Calculated properties

Compound  Space group  Theory  Result
UKGeO5  C2/c, monoclinic  r2SCAN+U  ⟨q_Bader⟩(K) 0.86 e; ⟨q_Bader⟩(U) 2.92 e; ⟨q_Bader⟩(Ge) 2.47 e; ⟨q_Bader⟩(O) -1.25 e
PtCuAgF6  P42nm, tetragonal  r2SCAN  hydrostatic pressure coefficient of the energy gap 6.9 meV/GPa; calculated band gap volume deformation potential -0.52 eV; calculated slope of the minimum direct gap vs. ln(V/V0) -0.62 eV; bulk modulus 74.3 GPa
olivine-type EuNaGeO4  -  r2SCAN  number of electrons in occupied 4p states per Ge atom 1.0; occupied Ge 4p band centre relative to the VBM -3.91 eV; number of electrons in occupied 2p states per O atom 5.0; occupied O 2p band centre relative to the VBM -2.25 eV
PdRhV  I4mm, tetragonal  r2SCAN  mean atomic volume 14 Å³ per atom